| crystal | space group | system | theory | remark | result |
|---|---|---|---|---|---|
| RhSi | Pnma | C in an interstitial position, lowest-energy site, diamond reference for C | r2SCAN+rVV10 on rescaled r2SCAN geometries | not checked against measurements | solution energy (without zero-point energy) 3.28 eV |
| IrSi | Pnma | Zr-for-Ir substitution | PBEsol on r2SCAN geometries | not checked against measurements; may not be converged with the cell's size | solution energy (against bulk Zr and bulk Ir) 0.46 eV |
| WN | Pm-3m | Fe-for-N substitution | RPBE on r2SCAN geometries | not checked against measurements | solution energy (against bulk Fe and N2) 2.15 eV |
| Au | Fm-3m | substitutional Li | optB86b-vdW on r2SCAN geometries | not checked against measurements | solution energy (against bulk Li) -1.35 eV |